Relaxed structures from a DFT study of Re on Rh's site at the 1/2⟨110⟩ edge dislocation in Rh (Fm-3m)

They can include metastable forms and reference structures, such as a clean host or a free molecule. Learned potentials proposed many of the starting structures, and made any amorphous part.

The defect in the dipole's cell (ReRh743), relaxed in PBEsol with the first 504 atoms held:
744
Lattice="41.6992 0 0 0.0692 26.1953 2.3156 0 0 9.2623" pbc="T T T"
Rh 36.153 1.019 0.745
Rh 14 1.176 0.719
Rh 38.925 1.153 0.724
Rh 0.006 1.285 0.7
Rh 11.214 1.309 0.691
Rh 2.791 1.379 0.671
Rh 5.601 1.407 0.656
Rh 8.422 1.389 0.664
Rh 22.491 7.32 0.716
Rh 25.157 7.276 0.715
Rh 27.825 7.275 0.715
Rh 30.493 7.317 0.715
Rh 19.832 7.403 0.717
Rh 33.156 7.396 0.716
Rh 17.188 7.516 0.725
Rh 35.806 7.503 0.72
Rh 38.43 7.634 0.739
Rh 27.861 0.737 0.801
Rh 30.628 0.792 0.788
Rh 33.389 0.894 0.767
Rh 14.578 7.658 0.751
Rh 12.017 7.824 0.811
Rh 41.007 7.792 0.788
Rh 1.848 7.905 0.868
Rh 4.384 7.889 0.949
Rh 9.481 7.899 0.9
Rh 6.939 7.875 0.963
Rh 7.033 3.547 1.344
Rh 12.718 3.399 1.441
Rh 1.308 3.503 1.411
Rh 9.903 3.521 1.391
Rh 4.162 3.551 1.354
Rh 23.738 2.932 1.529
Rh 26.478 2.904 1.532
Rh 29.216 2.93 1.529
Rh 20.998 3.008 1.517
Rh 31.953 3.004 1.519
Rh 18.252 3.119 1.499
Rh 34.696 3.109 1.502
Rh 37.447 3.234 1.481
Rh 15.493 3.253 1.474
Rh 40.213 3.371 1.452
Rh 29.138 9.481 1.477
Rh 31.776 9.541 1.483
Rh 34.407 9.638 1.492
Rh 37.022 9.764 1.509
Rh 13.395 9.936 1.548
Rh 39.62 9.91 1.537
Rh 34.248 16.243 1.51
Rh 36.844 16.389 1.54
Rh 0.509 10.043 1.577
Rh 3.093 10.103 1.615
Rh 5.663 10.103 1.632
Rh 8.229 10.099 1.623
Rh 10.809 10.058 1.59
Rh 39.457 16.518 1.558
Rh 0.388 16.619 1.567
Rh 3.026 16.684 1.574
Rh 5.665 16.708 1.577
Rh 8.304 16.691 1.575
Rh 5.607 5.671 1.94
Rh 2.731 5.662 2.002
Rh 8.459 5.662 1.965
Rh 11.401 5.601 2.108
Rh 16.992 5.339 2.244
Rh 35.967 5.327 2.25
Rh 14.24 5.472 2.208
Rh 38.702 5.452 2.223
Rh 41.498 5.583 2.156
Rh 30.432 11.698 2.241
Rh 7.062 25.436 2.25
Rh 22.426 5.138 2.272
Rh 25.132 5.09 2.277
Rh 27.836 5.09 2.277
Rh 30.541 5.136 2.273
Rh 19.714 5.225 2.262
Rh 33.25 5.219 2.264
Rh 33.052 11.78 2.257
Rh 35.662 11.901 2.276
Rh 38.263 12.043 2.299
Rh 12.157 12.201 2.336
Rh 40.862 12.181 2.328
Rh 32.866 18.359 2.256
Rh 35.438 18.519 2.309
Rh 38.056 18.652 2.33
Rh 1.667 18.846 2.336
Rh 40.704 18.763 2.335
Rh 4.334 18.893 2.336
Rh 7.002 18.897 2.336
Rh 9.669 18.858 2.336
Rh 34.92 25 2.33
Rh 37.693 25.135 2.309
Rh 12.598 25.284 2.283
Rh 40.458 25.262 2.287
Rh 1.52 25.368 2.266
Rh 4.286 25.429 2.251
Rh 9.834 25.385 2.261
Rh 1.765 12.274 2.36
Rh 4.365 12.309 2.383
Rh 6.959 12.308 2.386
Rh 9.555 12.281 2.368
Rh 32.139 24.871 2.355
Rh 15.391 1.105 3.046
Rh 37.538 1.086 3.05
Rh 12.607 1.247 3.021
Rh 40.314 1.221 3.028
Rh 1.398 1.339 3
Rh 4.191 1.401 2.976
Rh 7.014 1.404 2.972
Rh 9.82 1.358 2.991
Rh 23.824 7.293 3.031
Rh 26.491 7.27 3.03
Rh 29.16 7.291 3.031
Rh 21.16 7.357 3.032
Rh 31.826 7.352 3.031
Rh 34.484 7.447 3.033
Rh 18.507 7.456 3.035
Rh 15.878 7.583 3.05
Rh 37.122 7.566 3.042
Rh 31.704 13.924 3.019
Rh 34.305 14.039 3.05
Rh 29.246 0.758 3.112
Rh 32.009 0.839 3.093
Rh 34.77 0.955 3.071
Rh 13.291 7.742 3.093
Rh 39.725 7.71 3.074
Rh 0.58 7.864 3.14
Rh 36.904 14.182 3.078
Rh 39.507 14.319 3.099
Rh 0.423 14.427 3.116
Rh 10.9 14.44 3.12
Rh 3.044 14.491 3.131
Rh 5.663 14.512 3.139
Rh 8.281 14.496 3.134
Rh 36.52 20.767 3.131
Rh 39.245 20.887 3.111
Rh 0.26 20.987 3.099
Rh 2.967 21.057 3.092
Rh 5.671 21.086 3.089
Rh 8.376 21.067 3.091
Rh 3.115 7.908 3.229
Rh 10.748 7.88 3.169
Rh 33.753 20.635 3.176
Rh 5.66 7.875 3.282
Rh 8.213 7.888 3.255
Rh 2.727 3.541 3.696
Rh 5.598 3.55 3.658
Rh 8.47 3.543 3.677
Rh 11.318 3.47 3.736
Rh 25.108 2.911 3.847
Rh 27.847 2.91 3.847
Rh 22.369 2.965 3.84
Rh 30.584 2.962 3.841
Rh 19.627 3.06 3.824
Rh 33.324 3.054 3.827
Rh 16.875 3.184 3.803
Rh 36.07 3.17 3.808
Rh 14.108 3.325 3.774
Rh 38.828 3.302 3.783
Rh 41.604 3.441 3.75
Rh 27.818 9.467 3.79
Rh 30.457 9.506 3.795
Rh 33.093 9.586 3.803
Rh 35.717 9.698 3.815
Rh 38.323 9.835 3.837
Rh 14.689 9.859 3.846
Rh 32.954 16.171 3.806
Rh 35.545 16.317 3.842
Rh 1.567 23.199 3.843
Rh 9.782 23.215 3.841
Rh 4.304 23.256 3.836
Rh 7.043 23.263 3.835
Rh 12.102 10.006 3.884
Rh 40.914 9.983 3.872
Rh 1.802 10.084 3.913
Rh 4.38 10.106 3.942
Rh 6.945 10.101 3.946
Rh 9.517 10.087 3.924
Rh 38.149 16.457 3.866
Rh 40.77 16.573 3.879
Rh 1.706 16.656 3.886
Rh 4.346 16.701 3.892
Rh 6.985 16.704 3.892
Rh 9.623 16.667 3.887
Rh 32.239 22.713 3.938
Rh 35.018 22.852 3.903
Rh 37.778 22.985 3.877
Rh 40.526 23.104 3.858
Rh 9.921 5.642 4.338
Rh 4.181 5.672 4.271
Rh 7.027 5.668 4.258
Rh 1.252 5.631 4.398
Rh 15.623 5.404 4.545
Rh 12.839 5.542 4.488
Rh 40.089 5.519 4.515
Rh 23.779 5.109 4.591
Rh 26.484 5.084 4.593
Rh 29.188 5.107 4.591
Rh 21.071 5.178 4.583
Rh 31.895 5.173 4.585
Rh 18.355 5.279 4.57
Rh 34.607 5.27 4.573
Rh 37.33 5.388 4.554
Rh 31.743 11.733 4.564
Rh 34.359 11.836 4.581
Rh 36.964 11.971 4.602
Rh 39.562 12.115 4.629
Rh 34.145 18.441 4.602
Rh 36.742 18.589 4.638
Rh 39.378 18.711 4.65
Rh 36.308 25.068 4.635
Rh 39.076 25.2 4.614
Rh 0.14 25.319 4.592
Rh 11.216 25.34 4.587
Rh 2.901 25.405 4.573
Rh 5.673 25.44 4.565
Rh 8.449 25.417 4.569
Rh 0.464 12.235 4.659
Rh 10.856 12.248 4.668
Rh 3.066 12.298 4.689
Rh 5.662 12.311 4.703
Rh 8.256 12.3 4.695
Rh 0.334 18.808 4.651
Rh 3 18.874 4.652
Rh 5.669 18.9 4.652
Rh 8.336 18.883 4.652
Rh 30.748 24.82 4.686
Rh 33.53 24.933 4.658
Rh 0.006 1.285 5.331
Rh 11.214 1.309 5.322
Rh 2.791 1.379 5.302
Rh 5.601 1.407 5.287
Rh 8.422 1.389 5.295
Rh 22.491 7.32 5.347
Rh 25.157 7.276 5.346
Rh 27.825 7.275 5.346
Rh 30.493 7.317 5.347
Rh 19.832 7.403 5.348
Rh 33.156 7.396 5.347
Rh 27.861 0.737 5.432
Rh 30.628 0.792 5.419
Rh 33.389 0.894 5.398
Rh 36.153 1.019 5.376
Rh 14 1.176 5.35
Rh 38.925 1.153 5.355
Rh 17.188 7.516 5.356
Rh 35.806 7.503 5.351
Rh 38.43 7.634 5.37
Rh 14.578 7.658 5.382
Rh 12.017 7.824 5.443
Rh 41.007 7.792 5.419
Rh 33.005 13.975 5.351
Rh 35.604 14.11 5.38
Rh 38.204 14.253 5.405
Rh 40.813 14.378 5.423
Rh 1.733 14.465 5.44
Rh 9.59 14.474 5.443
Rh 37.885 20.829 5.435
Rh 40.603 20.94 5.42
Rh 1.614 21.026 5.41
Rh 9.729 21.04 5.409
Rh 4.32 21.077 5.406
Rh 7.023 21.083 5.405
Rh 1.848 7.905 5.5
Rh 9.481 7.899 5.531
Rh 4.354 14.506 5.452
Rh 6.972 14.509 5.454
Rh 32.336 20.574 5.542
Rh 35.145 20.702 5.464
Rh 4.384 7.889 5.58
Rh 6.939 7.875 5.594
Rh 1.308 3.503 6.042
Rh 7.033 3.547 5.975
Rh 9.903 3.521 6.022
Rh 4.162 3.551 5.985
Rh 20.998 3.008 6.148
Rh 18.252 3.119 6.13
Rh 34.696 3.109 6.133
Rh 37.447 3.234 6.112
Rh 15.493 3.252 6.105
Rh 12.718 3.399 6.072
Rh 40.213 3.371 6.083
Rh 29.138 9.481 6.108
Rh 31.776 9.541 6.114
Rh 34.407 9.638 6.123
Rh 37.022 9.764 6.14
Rh 34.248 16.243 6.141
Rh 5.673 23.266 6.15
Rh 23.738 2.932 6.16
Rh 26.478 2.904 6.163
Rh 29.216 2.93 6.161
Rh 31.953 3.004 6.15
Rh 13.395 9.936 6.179
Rh 39.62 9.91 6.169
Rh 0.509 10.043 6.208
Rh 3.093 10.103 6.246
Rh 10.809 10.058 6.221
Rh 36.844 16.389 6.171
Rh 39.457 16.518 6.189
Rh 0.388 16.619 6.198
Rh 3.026 16.684 6.205
Rh 5.665 16.708 6.208
Rh 8.304 16.691 6.206
Rh 33.633 22.782 6.235
Rh 36.4 22.92 6.205
Rh 39.153 23.047 6.183
Rh 0.198 23.155 6.166
Rh 2.935 23.233 6.154
Rh 8.413 23.245 6.153
Rh 11.152 23.174 6.163
Rh 5.663 10.103 6.263
Rh 8.229 10.099 6.254
Rh 2.731 5.662 6.633
Rh 5.607 5.671 6.571
Rh 8.459 5.662 6.597
Rh 11.401 5.601 6.739
Rh 14.24 5.472 6.839
Rh 41.498 5.583 6.787
Rh 22.426 5.138 6.903
Rh 25.132 5.09 6.908
Rh 27.836 5.09 6.908
Rh 30.541 5.136 6.904
Rh 19.714 5.225 6.893
Rh 33.25 5.219 6.895
Rh 16.992 5.339 6.875
Rh 35.967 5.327 6.881
Rh 38.702 5.452 6.854
Rh 30.432 11.698 6.872
Rh 33.052 11.78 6.888
Rh 35.662 11.901 6.907
Rh 38.263 12.043 6.93
Rh 32.866 18.359 6.887
Rh 35.438 18.519 6.94
Rh 37.693 25.135 6.94
Rh 12.598 25.284 6.914
Rh 40.458 25.262 6.919
Rh 1.52 25.368 6.897
Rh 4.286 25.429 6.883
Rh 7.062 25.436 6.881
Rh 9.834 25.385 6.892
Rh 12.157 12.201 6.967
Rh 40.862 12.181 6.959
Rh 1.765 12.274 6.991
Rh 4.365 12.309 7.014
Rh 6.959 12.308 7.017
Rh 9.555 12.281 6.999
Rh 38.056 18.652 6.961
Rh 1.667 18.846 6.967
Rh 40.704 18.763 6.967
Rh 4.334 18.893 6.967
Rh 7.002 18.897 6.967
Rh 9.669 18.858 6.967
Rh 32.139 24.871 6.986
Rh 34.92 25 6.961
Rh 1.398 1.339 7.631
Rh 4.191 1.401 7.607
Rh 7.014 1.404 7.603
Rh 9.82 1.358 7.622
Rh 31.704 13.924 7.65
Rh 29.246 0.758 7.742
Rh 32.009 0.839 7.724
Rh 34.77 0.955 7.702
Rh 15.391 1.105 7.677
Rh 37.538 1.086 7.681
Rh 12.607 1.247 7.652
Rh 40.314 1.221 7.659
Rh 23.824 7.293 7.662
Rh 26.491 7.27 7.661
Rh 29.16 7.291 7.662
Rh 21.16 7.357 7.663
Rh 31.826 7.352 7.662
Rh 34.484 7.447 7.663
Rh 18.507 7.456 7.666
Rh 15.878 7.583 7.681
Rh 37.122 7.566 7.673
Rh 13.291 7.742 7.723
Rh 39.725 7.71 7.705
Rh 34.305 14.039 7.682
Rh 36.904 14.182 7.709
Rh 39.507 14.319 7.73
Rh 0.423 14.427 7.747
Rh 39.245 20.887 7.742
Rh 0.26 20.987 7.73
Rh 2.967 21.057 7.723
Rh 5.671 21.086 7.721
Rh 8.376 21.067 7.722
Rh 0.58 7.864 7.771
Rh 10.748 7.88 7.8
Rh 10.9 14.44 7.751
Rh 3.044 14.491 7.762
Rh 5.663 14.512 7.77
Rh 8.281 14.496 7.765
Rh 33.753 20.635 7.808
Rh 36.52 20.767 7.763
Rh 3.115 7.909 7.86
Rh 5.66 7.875 7.913
Rh 8.213 7.888 7.885
Rh 2.727 3.541 8.327
Rh 5.598 3.55 8.288
Rh 8.47 3.543 8.308
Rh 16.874 3.183 8.434
Rh 36.07 3.17 8.439
Rh 14.108 3.325 8.405
Rh 38.828 3.302 8.414
Rh 41.604 3.441 8.381
Rh 11.318 3.469 8.366
Rh 27.818 9.467 8.421
Rh 30.457 9.506 8.426
Rh 33.093 9.586 8.434
Rh 35.717 9.698 8.446
Rh 32.954 16.171 8.437
Rh 25.108 2.911 8.478
Rh 27.847 2.91 8.478
Rh 22.369 2.965 8.471
Rh 30.584 2.962 8.472
Rh 19.627 3.06 8.455
Rh 33.324 3.054 8.457
Rh 38.323 9.835 8.468
Rh 14.689 9.859 8.477
Rh 12.102 10.006 8.515
Rh 40.914 9.983 8.503
Rh 1.802 10.084 8.544
Rh 35.545 16.317 8.473
Rh 38.149 16.457 8.497
Rh 40.77 16.573 8.51
Rh 1.706 16.656 8.517
Rh 4.346 16.701 8.523
Rh 6.985 16.704 8.523
Rh 9.623 16.667 8.518
Rh 35.018 22.852 8.534
Rh 37.778 22.985 8.508
Rh 40.526 23.104 8.489
Rh 1.567 23.199 8.474
Rh 9.782 23.215 8.472
Rh 4.304 23.256 8.467
Rh 7.043 23.263 8.466
Rh 4.38 10.106 8.573
Rh 6.945 10.101 8.577
Rh 9.517 10.087 8.555
Rh 32.239 22.713 8.569
Rh 4.181 5.672 8.902
Rh 7.027 5.668 8.889
Rh 1.251 5.631 9.029
Rh 9.921 5.642 8.969
Rh 12.839 5.542 9.119
Rh 40.089 5.519 9.145
Rh 23.779 5.109 9.221
Rh 26.484 5.084 9.224
Rh 29.188 5.107 9.222
Rh 21.071 5.178 9.214
Rh 31.895 5.173 9.216
Rh 18.355 5.279 9.201
Rh 34.607 5.27 9.204
Rh 15.623 5.404 9.176
Rh 37.33 5.388 9.185
Rh 31.743 11.733 9.195
Rh 34.359 11.836 9.212
Rh 36.964 11.971 9.233
Rh 34.145 18.441 9.233
Rh 39.076 25.2 9.245
Rh 0.14 25.319 9.223
Rh 11.216 25.34 9.218
Rh 2.901 25.405 9.204
Rh 5.673 25.44 9.196
Rh 8.449 25.417 9.2
Rh 39.562 12.115 9.259
Rh 0.464 12.235 9.29
Rh 10.856 12.248 9.299
Rh 3.066 12.298 9.32
Rh 5.662 12.311 9.334
Rh 8.256 12.3 9.326
Rh 36.742 18.589 9.269
Rh 39.378 18.711 9.28
Rh 0.334 18.808 9.282
Rh 3 18.874 9.282
Rh 5.669 18.9 9.283
Rh 8.336 18.883 9.282
Rh 30.748 24.82 9.317
Rh 33.53 24.933 9.288
Rh 36.308 25.068 9.266
Rh 33.005 13.975 9.982
Rh 35.604 14.11 10.011
Rh 38.204 14.253 10.035
Rh 1.614 21.026 10.041
Rh 9.729 21.04 10.04
Rh 4.32 21.078 10.036
Rh 7.023 21.083 10.036
Rh 40.813 14.378 10.054
Rh 1.733 14.465 10.071
Rh 4.354 14.506 10.083
Rh 6.972 14.509 10.085
Rh 9.59 14.474 10.074
Rh 35.145 20.702 10.095
Rh 37.885 20.829 10.066
Rh 40.603 20.94 10.051
Rh 32.336 20.574 10.173
Rh 36.4 22.92 10.836
Rh 39.153 23.047 10.813
Rh 0.198 23.155 10.796
Rh 2.935 23.233 10.785
Rh 8.413 23.245 10.784
Rh 11.152 23.174 10.794
Rh 5.673 23.266 10.781
Rh 33.633 22.782 10.866
Rh 16.782 1.032 0.741
Rh 25.084 0.738 0.801
Rh 22.314 0.793 0.79
Rh 19.55 0.902 0.765
Rh 21.364 16.147 1.449
Rh 23.947 16.073 1.433
Rh 29.079 16.066 1.432
Rh 21.224 9.548 1.484
Rh 23.86 9.483 1.477
Rh 26.498 9.463 1.474
Rh 18.597 9.648 1.495
Rh 15.987 9.782 1.516
Rh 31.662 16.115 1.469
Rh 18.768 16.248 1.512
Rh 16.18 16.408 1.537
Rh 13.568 16.536 1.557
Rh 10.94 16.633 1.568
Rh 22.697 18.281 2.144
Rh 25.24 18.297 2.09
Rh 27.794 18.287 2.096
Rh 22.576 11.704 2.241
Rh 25.194 11.665 2.229
Rh 27.812 11.662 2.229
Rh 30.331 18.262 2.172
Rh 20.158 18.358 2.244
Rh 19.958 11.789 2.257
Rh 17.351 11.915 2.278
Rh 14.754 12.065 2.304
Rh 17.59 18.533 2.304
Rh 14.973 18.67 2.33
Rh 12.328 18.78 2.335
Rh 18.145 25.013 2.33
Rh 15.366 25.155 2.306
Rh 23.724 24.788 2.385
Rh 26.543 24.767 2.398
Rh 29.354 24.785 2.383
Rh 20.933 24.875 2.356
Rh 21.311 13.92 3.026
Rh 23.911 13.877 2.988
Rh 26.507 13.86 2.978
Rh 29.102 13.869 2.99
Rh 18.714 14.051 3.049
Rh 26.473 0.731 3.118
Rh 20.932 0.843 3.093
Rh 23.698 0.761 3.112
Rh 18.166 0.965 3.07
Rh 16.116 14.2 3.078
Rh 13.514 14.338 3.101
Rh 16.527 20.784 3.135
Rh 13.797 20.906 3.111
Rh 11.083 21.004 3.098
Rh 19.307 20.641 3.183
Rh 22.211 20.539 3.331
Rh 30.871 20.531 3.307
Rh 25.117 20.505 3.423
Rh 27.957 20.499 3.418
Rh 25.227 16.072 3.735
Rh 27.794 16.066 3.737
Rh 22.541 9.51 3.796
Rh 25.179 9.468 3.79
Rh 19.908 9.593 3.804
Rh 17.29 9.712 3.819
Rh 22.652 16.092 3.759
Rh 30.369 16.08 3.764
Rh 20.069 16.18 3.803
Rh 17.48 16.333 3.84
Rh 14.877 16.474 3.865
Rh 12.256 16.589 3.879
Rh 20.822 22.716 3.938
Rh 18.038 22.864 3.904
Rh 15.273 23.004 3.877
Rh 12.523 23.125 3.856
Rh 23.668 22.631 3.999
Rh 26.541 22.623 4.028
Rh 29.409 22.626 3.994
Rh 23.972 18.282 4.43
Rh 26.517 18.297 4.398
Rh 29.064 18.266 4.443
Rh 23.885 11.679 4.55
Rh 26.503 11.658 4.542
Rh 29.122 11.675 4.549
Rh 21.426 18.301 4.523
Rh 31.597 18.293 4.532
Rh 21.266 11.737 4.566
Rh 18.653 11.847 4.583
Rh 16.051 11.989 4.605
Rh 13.455 12.138 4.635
Rh 18.87 18.45 4.603
Rh 16.285 18.605 4.637
Rh 13.652 18.729 4.648
Rh 16.754 25.084 4.634
Rh 13.981 25.222 4.61
Rh 10.999 18.823 4.651
Rh 22.325 24.823 4.687
Rh 25.127 24.77 4.709
Rh 27.952 24.768 4.709
Rh 19.539 24.941 4.657
Rh 22.612 13.897 5.32
Rh 25.211 13.863 5.295
Rh 27.804 13.861 5.297
Rh 30.403 13.889 5.318
Rh 25.084 0.739 5.432
Rh 22.314 0.795 5.42
Rh 19.55 0.901 5.397
Rh 16.78 1.034 5.373
Rh 20.009 13.984 5.354
Rh 17.414 14.124 5.38
Rh 14.816 14.272 5.406
Rh 12.208 14.395 5.426
Rh 15.157 20.848 5.436
Rh 12.439 20.959 5.419
Rh 17.903 20.716 5.468
Rh 20.726 20.583 5.553
Rh 23.667 20.506 5.712
Rh 26.532 20.501 5.744
Rh 29.396 20.505 5.697
Rh 26.51 16.07 6.049
Rh 21.224 9.548 6.114
Rh 23.86 9.483 6.108
Rh 26.498 9.465 6.105
Rh 18.597 9.647 6.127
Rh 15.988 9.786 6.147
Rh 21.361 16.119 6.086
Rh 23.944 16.07 6.06
Rh 29.079 16.066 6.063
Rh 31.662 16.115 6.1
Rh 18.774 16.251 6.141
Rh 16.181 16.406 6.17
Rh 13.568 16.535 6.188
Rh 10.94 16.633 6.198
Rh 19.43 22.791 6.238
Rh 16.653 22.936 6.205
Rh 13.897 23.067 6.181
Rh 25.097 22.624 6.335
Rh 27.973 22.621 6.333
Rh 22.233 22.665 6.277
Rh 30.833 22.655 6.278
Rh 25.234 18.293 6.722
Rh 27.792 18.287 6.726
Rh 22.694 18.255 6.797
Rh 30.33 18.262 6.802
Rh 22.575 11.704 6.873
Rh 25.196 11.662 6.86
Rh 27.813 11.662 6.86
Rh 19.959 11.788 6.89
Rh 17.349 11.91 6.908
Rh 14.753 12.065 6.935
Rh 20.168 18.371 6.899
Rh 17.59 18.532 6.938
Rh 15.367 25.154 6.937
Rh 14.973 18.669 6.959
Rh 12.328 18.78 6.965
Rh 23.722 24.787 7.017
Rh 26.539 24.764 7.027
Rh 29.354 24.785 7.015
Rh 20.932 24.875 6.988
Rh 18.145 25.013 6.96
Rh 23.918 13.862 7.617
Rh 26.508 13.861 7.609
Rh 29.103 13.869 7.621
Rh 26.473 0.731 7.749
Rh 20.932 0.843 7.724
Rh 23.697 0.76 7.743
Rh 18.167 0.965 7.7
Rh 21.311 13.94 7.651
Rh 18.704 14.031 7.676
Rh 16.115 14.2 7.709
Rh 13.513 14.337 7.732
Rh 13.797 20.906 7.742
Rh 11.083 21.004 7.729
Rh 19.283 20.656 7.806
Rh 16.525 20.783 7.765
Rh 30.874 20.53 7.937
Rh 22.219 20.502 7.974
Rh 27.954 20.5 8.049
Rh 25.119 20.507 8.051
Rh 22.541 9.512 8.427
Rh 25.179 9.468 8.422
Rh 19.909 9.595 8.436
Rh 22.648 16.105 8.397
Rh 25.226 16.072 8.366
Rh 27.793 16.065 8.368
Rh 30.369 16.08 8.395
Rh 20.074 16.206 8.438
Rh 17.29 9.711 8.451
Rh 17.479 16.329 8.47
Rh 14.876 16.474 8.496
Rh 12.255 16.588 8.509
Rh 18.038 22.866 8.537
Rh 15.273 23.005 8.508
Rh 12.523 23.124 8.487
Rh 23.663 22.631 8.633
Rh 29.41 22.626 8.625
Rh 20.83 22.709 8.573
Rh 26.539 22.625 8.655
Rh 26.523 18.298 9.03
Rh 23.948 18.294 9.069
Rh 29.063 18.267 9.074
Rh 21.266 11.746 9.196
Rh 23.885 11.679 9.181
Rh 26.503 11.659 9.174
Rh 29.122 11.675 9.181
Rh 18.654 11.847 9.216
Rh 16.052 11.989 9.237
Re 21.414 18.291 9.157
Rh 31.594 18.293 9.163
Rh 18.895 18.46 9.232
Rh 13.981 25.222 9.241
Rh 13.456 12.138 9.267
Rh 16.275 18.604 9.268
Rh 13.652 18.728 9.279
Rh 11.003 18.823 9.282
Rh 22.326 24.821 9.319
Rh 25.13 24.772 9.341
Rh 27.952 24.768 9.339
Rh 19.541 24.939 9.287
Rh 16.755 25.085 9.264
Rh 22.612 13.9 9.949
Rh 25.209 13.867 9.926
Rh 27.804 13.861 9.928
Rh 30.403 13.889 9.95
Rh 20.013 13.99 9.98
Rh 17.416 14.125 10.009
Rh 14.817 14.272 10.037
Rh 12.208 14.394 10.057
Rh 17.896 20.719 10.102
Rh 15.159 20.849 10.067
Rh 12.44 20.959 10.05
Rh 20.748 20.553 10.187
Rh 23.692 20.53 10.347
Rh 29.401 20.505 10.326
Rh 26.536 20.501 10.375
Rh 26.511 16.072 10.678
Rh 16.652 22.938 10.837
Rh 13.896 23.068 10.812
Rh 22.232 22.658 10.914
Rh 30.833 22.656 10.91
Rh 19.417 22.797 10.868
Rh 25.113 22.631 10.969
Rh 27.974 22.621 10.964
